First-principles data

| Crystal | Symmetry | System | Theory | Remark | Result |
|---|---|---|---|---|---|
| otherwise bare β2(2×4)-reconstructed InAs(001) surface | - | reaction PH3(g) + Cl* → PH2* + HCl(g) (exchange with a surface group; the molecule's H atom bonds to the surface group's Cl atom, and the rest of the molecule stays on the surface) at a surface In atom at the trench's edge, adjacent As-H group, surface supercell of 2.96 nm² | r2SCAN+rVV10 | - | ZPE correction to the adsorption energy of the unreacted adsorbed state 0.07 eV; zero-point energy correction to the reaction energy from the separated reactants to the separated products -0.03 eV |
| CHOH on Rh(211) at an initial Cp coverage of 1.7 nm⁻² | - | 1.78 nm² surface supercell | rev-vdW-DF2 | this method missed its lab check on clean surfaces; the search may have missed a lower arrangement of the layer | formation energy taking CH4(g), H2O(g) and H2(g) as reference states 0.70 eV |
| monoclinic ZrO2(-111) hydroxylated to 4.5 bridged OH groups/nm² | - | surface O atom (bonded to 3 Zr, and to Zn of the adsorbate; 1.2 Å below the adsorbate-free surface's top heavy atom) beside intact adsorbed ZnEt2, adsorption density 0.75 nm⁻² | r2SCAN on r2SCAN+rVV10 geometries | a bond of the surface opens | Bader charge on O in the ground state -1.33 e; Bader charge of O with the core hole (hole charge included) -0.84 e |
| In-Zn-O in the amorphous phase (In:Zn at. ratio 1:3) | - | O atom (neighbours Zn at 1.91 Å (which has 4 O), Zn at 1.98 Å (4 O), Zn at 2.01 Å (4 O), Zn at 2.20 Å (4 O); 2.67 Å from the defect) at interstitial H (charge -1; as H on metal; nearest metals Zn at 1.6 Å, Zn at 2.4 Å, Zn at 2.4 Å, Zn at 2.7 Å and Zn at 3.2 Å) | LAK on r2SCAN geometries | such values missed their lab check; a learned potential made the glass; usually not the lowest form at this charge; includes a lasting rearrangement of the glass | ¹⁷O quadrupolar coupling constant C_Q -1.95 MHz; electric field gradient asymmetry parameter 0.28 |
| otherwise H-terminated Ge(110) | - | reaction In(CH3)3(g) → In(CH3)2* + CH3* (dissociative adsorption) at two bonded surface atoms (bare Ge and bare Ge), surface cell area 1.36 nm² | r2SCAN+rVV10 | - | zero-point energy correction to the activation energy from the adsorbed state 0.00 eV; difference in zero-point energy between the transition state and the separated reactants 0.00 eV; ZPE correction to the adsorption energy of the unreacted adsorbed state 0.00 eV; ZPE contribution to the overall reaction energy, from the separated reactants to the product 0.06 eV |
| ordered AlSb0.125As0.875 | #216 | B_Al defect, site 16e of an ordered alloy, neighbours 3×As and 1×Sb, ⟨d⟩ = 2.49 Å | DD-RSH-CAM | - | closest boron–arsenic distance, charge state 0 2.17 Å; B off-site displacement, q = 0 0.02 Å |
| gas-phase dissociative ionization e⁻ + Mg(SiMe3)Cl → MgCl⁺ + SiMe3 + 2 e⁻ | - | - | ωB97M-V//ωB97X-D3(BJ) | not checked against measurements | E_th (thermochemical, 0 K) 10.16 eV |
| wurtzite AlN | - | Li_Al–Be_Al complex, ground-state structure at each charge state q | DFT-r2SCAN | the spin is unsure; not checked against measurements | relaxation volume in charge state 0 -0.2 Å3; formation energy sensitivity to equibiaxial tensile strain in the (001) plane for the defect with charge 0, ∂E_form/∂ε -9 meV/%; rate of change of the formation energy with uniaxial-stress tensile strain along [100], q = 0, lowest value over orientations -13 meV/%; dE_f/dε for uniaxial stress ∥ [100] (ε > 0 in tension, q = 0, max. over orientations) 7 meV/% |
| TS of the protolysis WCl6(g) + H2O2(g) → W(OOH)Cl5(g) + HCl(g) | - | singlet pathway | ωB97X-V | - | interatomic distance R(W-Cl) of the cleaving bond 2.99 Å; Mayer bond order (MBO) of the W–Cl bond being broken 0.45; interatomic distance R(H-O) of the cleaving bond 1.28 Å; Mayer bond order (MBO) of the H–O bond being broken 0.33; forming W–O bond length 2.12 Å; BO_Mayer(W–O) of the forming bond 0.70 |
| IrAl | Pm-3m | Ta migration by the vacancy mechanism, on Ir's site, paired with a vacancy of Ir | optB86b-vdW on r2SCAN geometries | the same calculation in r2SCAN missed its lab check; an upper bound | activation energy of diffusion at a fixed vacancy concentration 4.43 eV |
| HfO2 (polar orthorhombic Pca2₁) doped with Sc on 12.5% of the cation sublattice and charge-balanced by vacancies on 3.12% of O sites | - | (001) film, +2% biaxial strain, Hf28Sc4O62 SQS cell, homogeneous polarization switching via the tetragonal phase | DFT-PBEsol | not checked against measurements; the tetragonal structure is distorted | energy of the switched state relative to the initial state, with the dopant sites unchanged 36.5 meV per formula unit; P_s = ΔP/2 along the c axis 43.7 μC/cm2 |
| amorphous-phase TiSi2O6 | - | one NO molecule, most stable site in a single supercell, center 2.58 Å from the nearest unperturbed host atom, shortest guest–host distance d(N–Ti) = 2.45 Å | PBE0-D3(BJ) on r2SCAN+rVV10 geometries | not checked against measurements; a learned potential made the glass; the search can miss sites where the gas takes an electron or reacts | solution energy (relative to the free gas, negative if bound) -0.28 eV |
| aqueous conversion of [Ga(C5H7NO4)(H2O)3]⁺ (octahedral, singlet, ligand bound by 1 amine N and 2 carboxyl O) to [Ga(C5H8NO4)(OH)(H2O)2]⁺ (octahedral, singlet, ligand bound by 1 amine N and 2 carboxyl O, protonated at carboxyl O) | - | balanced by liquid water; ligand, in any protonation state: L-glutamate | ωB97M-V/SMD//B3LYP-D4 with no outer waters | not checked against measurements | standard Gibbs energy change (ΔG°, 25 °C) 4.5 kJ/mol |
| amorphous InGaZnO4 of low density (5.24 g/cm³) | - | H atom (neighbours Zn at 1.68 Å (which has 3 O), Ga at 1.69 Å (4 O); nearest O at 2.33 and 2.41 Å) at an O vacancy with one H 2.5 Å away (charge 0; as H on metal; the missing O was bonded to 1 In, 1 Ga and 1 Zn; the metals nearest to the vacant site are In at 2.0 Å, Zn at 2.2 Å, In at 2.6 Å, Ga at 3.1 Å and Zn at 3.1 Å) | LAK on r2SCAN geometries | a learned potential made the glass; this form is never the stable one in HSE06 | s-orbital spin population in the atom's PAW sphere 0.010 electrons |
| the aqueous cleavage of the B-O bond of B(OH)F-OSi(OH)3 (a cluster model of borosilicate glass) by two HF | - | 3 further explicit waters, etchant at 1 mol/L, its parts already together, associative path | ωB97M-V/C-PCM//B3LYP-D4 | this method missed its lab check | Gibbs energy change ΔG for forming the prereaction complex from the separated reactants at 25 °C 24.6 kJ/mol; Gibbs free energy of the first transition state (B-F bond formation and H transfer) relative to the separated reactants at 25 °C 49.2 kJ/mol; Gibbs free energy of the intermediate (adduct) relative to the separated reactants at 25 °C 0.5 kJ/mol; ΔG_PC relative to isolated reactants (T = 25 °C) -23.5 kJ/mol |
| Co_3 cluster on the clean m-WO3(001) surface | - | best structure from the search, no reaction with the substrate | DFT-PBEsol | the same calculation in r2SCAN+rVV10 missed its lab check; may include a change of the surface itself | formation energy per atom relative to the bulk metal 1.66 eV; E_bind per atom, free-atom reference (positive = stable) 4.17 eV |